{"compound": "(111)-oriented Th2Pd surface", "space_group": "No. 140", "method": "DFT-r2SCAN", "WF [eV]": 3.25}
{"compound": "Na3Zn2SbO6", "space_group": "C2/m", "method": "HISS", "HISS-predicted energy gap [eV]": 5.01, "calculated HISS minimum direct gap minus fundamental gap [eV]": 0.13}
{"compound": "Fe5Co4Ge", "space_group": "No. 166", "method": "DFT-r2SCAN", "avg. imaginary dielectric constant from band-to-band transitions (800–2500 nm)": 34.1, "spectrally averaged (700–1350 nm) volume-normalised absorption of a small nanosphere in water [μm² per μm³]": 5.1, "spectrally averaged (400–700 nm) volume-normalised absorption of a small nanosphere in water [μm² per μm³]": 13.1}
{"compound": "Na6WN4", "space_group": "No. 137", "method": "HSE06+D3", "net magnetic moment μ [μB/atom]": 0.00}
{"compound": "(310)-oriented bcc sulfur(VI) fluoride surface", "space_group": "No. 229", "method": "r2SCAN+rVV10", "remark": "perhaps lowered by a distortion", "surface formation energy [J m⁻²]": 0.07}
{"compound": "eulytine (bismuth orthosilicate)", "system": "gap: HSE06", "method": "the Bethe-Salpeter equation (on r2SCAN's bands)", "BSE binding energy of the lowest singlet exciton [eV]": 0.677, "offset above S_1 of the lowest singlet exciton that is not optically dark [meV]": 6, "E(S_1) − E(T_1) [meV]": 258.9}
{"compound": "rock-salt barium monotelluride", "space_group": "No. 225", "method": "DFT-r2SCAN", "crystal density [g/cc]": 4.99, "decomposition energy ΔE_d (compound minus competing phases) [meV/atom]": -312, "cohesive energy per atom [eV per atom]": 4.27, "lab value": "density 5.13 g/cm³ (298 K), cohesive energy 707 kJ/mol (heats of formation)"}
{"compound": "calcite-type scandium orthoborate", "system": "temperature: 300, carriers: electrons, doping: 19", "method": "AMSET in r2SCAN", "electron mobility at room temperature (AMSET) [cm² V⁻¹ s⁻¹]": 14, "Seebeck coefficient calculated with AMSET at room temperature and an electron concentration of 10¹⁹ cm⁻³ [μV/K]": -395, "peak n-type thermoelectric power factor S²σ at room temperature from AMSET [μW/(cm K²)]": 17.7}
{"compound": "(001)-oriented IrGa4Al surface", "space_group": "No. 140", "method": "DFT-r2SCAN", "surface formation energy [J m⁻²]": 0.96}
{"compound": "MnVO4", "space_group": "No. 63", "method": "r2SCAN+U", "maximum local magnetic moment [Bohr magnetons]": 3.37, "μ_0M_s [T]": 0.00, "energy of the lowest non-ferromagnetic order relative to the ferromagnetic state [meV per magnetic atom]": -41}
{"compound": "scheelite-type SrMoO4", "space_group": "I41/a", "method": "r2SCAN with independent particles and HSE06's gap, at 589 nm", "birefringence Δn at 589 nm for a photon energy below the direct gap": 0.046, "n at 589 nm (for ħω < direct E_g)": 1.99}
{"compound": "Cs2VF6", "space_group": "Cmcm", "method": "r2SCAN+U", "calculated E_g^dir [eV]": 1.46, "calculated fundamental gap including spin–orbit effects [eV]": 1.46}
{"compound": "BaPdGe2", "space_group": "Pmmn", "method": "DFT-r2SCAN", "avg. imaginary dielectric constant from band-to-band transitions (800–2500 nm)": 11.8, "spectrally averaged (700–1350 nm) volume-normalised absorption of a small nanosphere in water [μm² per μm³]": 7.4, "spectrally averaged (400–700 nm) volume-normalised absorption of a small nanosphere in water [μm² per μm³]": 15.4}
{"compound": "ScHf", "space_group": "No. 51", "method": "DFT-r2SCAN", "bulk modulus K [GPa]": 79}
{"compound": "KCuMnSe3", "space_group": "P21/m", "method": "DFT-r2SCAN", "remark": "the magnetic order is undecided", "net magnetic moment μ [μB/atom]": 0.53}
{"compound": "SrSn3Te4", "space_group": "No. 123", "method": "r2SCAN+rVV10", "net magnetic moment μ [μB/atom]": 0.00}